Compound; Space group; System; Functional; Remark; Result
MoO2Cl2 adsorbed on hydroxylated tetragonal SrTiO3(001), SrO-ended, with 3.3 OH that bridge two Sr and 3.3 lattice OH per nm²; -; coverage 0.83 per nm², reacted: split into MoO2Cl (on O and Sr) and Cl (on Sr), 1 Mo-Cl bond opened; r²SCAN+rVV10; "not checked against measurements; the real surface's reconstruction is left out; the surface is metastable, as it has a lower form; other products may be lower"; energy change on reactive adsorption of the gas-phase molecule (negative if exothermic) -3.52 eV
(10-10) surface of β-Si3N4 bearing 4.5 NH2 and 4.5 NH per square nanometer; -; band of the umbrella of CH3 bonded to Si (3 modes per cell) at the reacting site after the step N-H* + SiMe3(NMe2) → N-SiMe3* + HNMe2, supercell cross-section 1.3 nm²; r²SCAN+rVV10; "such values missed their lab check in r2SCAN+rVV10; the product may have lower forms"; "harmonic band position averaged over modes with intensities as weights 1265 cm^-1; harmonic band position after H → D exchange 1001 cm^-1"
Mg on Hf's site near the interface of monoclinic HfO2(001) on amorphous SiO2; -; distance from interface 2 into m-HfO2: 1.2 Å, site bonded to 7 oxygen atoms; r2SCAN; "one site in one model; involves a charge at which the stack's own anions bond to each other; the same calculation in HSE06 missed its lab check"; effective U for charge state -1 0.39 eV
non-crystalline InGaZnO4 formed by cooling at 3 kelvin per picosecond; -; "In atom (neighbours O at 2.07, 2.15, 2.18, 2.19, 2.22 and 2.24 Å; nearest metal Zn at 3.02 Å; 3.31 Å from the defect) at an O vacancy with one H 4.1 Å away (charge 0; as H on metal; the missing O was bonded to 1 In, 1 Ga and 1 Zn; the metals nearest to the vacant site are In at 2.2 Å, Zn at 2.3 Å, In at 2.5 Å, Zn at 2.5 Å and Zn at 3.2 Å)"; r2SCAN; "not checked against measurements; a learned potential made the glass; the structure isn't a minimum in HSE06; it may ionize in a larger cell; this method's Ga and In couplings were 30 to 70% too small in two measured radicals; the isotropic part lacks core polarization; this form is never the stable one in HSE06"; "isotropic hyperfine constant A_iso of ¹¹⁵In 167 MHz; ¹¹⁵In A-tensor principal value (smallest by absolute value) 164 MHz; ¹¹⁵In hyperfine coupling tensor principal component (intermediate in magnitude) 164 MHz; A_max(¹¹⁵In) (hyperfine principal value of largest magnitude) 171 MHz"
gas-phase protolysis Pt(MeCp)(CH3)I2 + HI → Pt(MeCp)I3 + CH4; -; -; r²SCAN-D4//ωB97X-D3(BJ); the same calculation in ωB97M-V missed its lab check on activation energies; activation enthalpy ΔH‡ at 298 K for the singlet pathway from isolated reactants 119.0 kJ/mol
Pt(111) with adsorbed CH2CCH; -; -; RPBE//rev-vdW-DF2; the same calculation in rev-vdW-DF2 missed its lab check; formation energy referenced to gas-phase CH4 and H2 3.96 eV
near-interfacial nitrogen vacancy in the Al2SiO5/GaN(0001) system; -; 4.1 Å into GaN from interface 1, Ga-polarity (0001) face of GaN touching Al2SiO5, 4 bonds to Ga; HSE06; one site in one model; "total spin moment in charge state +2 1 μB; shortest distance between Ga atoms on opposite sides of the vacancy, charge state +2 3.44 angstrom; largest local magnetic moment by Hirshfeld analysis, on Ga, charge state +2 0.17 μB"
GaN(10-10) from a bare start, with 6.1 N per nm² substituted, each by 3 F; -; 0.99 nm^2 surface supercell; r²SCAN+rVV10; a rebuilt layer, which a real surface needn't reach; "mean QTAIM (Bader) atomic charge of added F bonded to 2 Ga -0.75 e; average F-Ga distance for added F with 2 bonded Ga neighbors 1.943 angstrom"
α-Al2O3; R-3c; interstitial Ta, charge 0, spin 1/2, about C1 symmetry; r²SCAN on HSE06 geometries; -; "total net spin on aluminum atoms 0.06 electrons; total net spin on oxygen atoms 0.27 electrons; total net spin on tantalum atoms 0.68 electrons"
reaction AlH(CH3)2* → Al(CH3)2* + H* on Al-terminated γ-TiAl(110) precovered with 7.3 I per nm²; -; cell cross-section 1.37 nm^2; harmonic transition-state theory on optB88-vdW//rev-vdW-DF2; "the same calculation in rev-vdW-DF2 missed its lab check on clean surfaces' barriers; the layer has a lower arrangement that the search missed; the surface itself rearranges; counts from the reactant's rearranged layer; the search may have missed a lower arrangement of the layer; may include a further rebuilding of the surface; the barrier may be too low, as DFT didn't follow the whole path; any barrier to entering the layer is left out"; log10 of the reactive sticking probability at 300 °C, assuming no blocking by the layer -0.3
reaction Mo(N(CH3)2)4(g) + 5 NH3(g) → MoN(s) + 8 HCN(g) + 31/2 H2(g); -; -; optB88-vdW//rev-vdW-DF2; this method missed its lab check, putting depositions too far uphill; "reaction energy (electronic) 15.57 eV; free energy of reaction, ΔG_r, at 200 °C and a partial pressure of 1 bar for each gas 0.92 eV; free energy of reaction, ΔG_r, at 300 °C and a partial pressure of 1 bar for each gas -1.38 eV; free energy of reaction, ΔG_r, at 400 °C and a partial pressure of 1 bar for each gas -3.72 eV"
clean (110) surface of GaAs strained in-plane by +3.0%; -; neutral Sb atom on As's site, periodic surface cell, 1.44 nm²; r²SCAN+rVV10; -; "Bader charge of the Sb atom in the top atomic layer -0.28 e; Bader charge of the Sb atom in the second atomic layer -0.41 e; net atomic charge of Sb from Bader analysis, third layer -0.42 e; QTAIM charge of the Sb atom in the fourth atomic layer -0.40 e; Bader charge of Sb in the sixth atomic layer -0.41 e"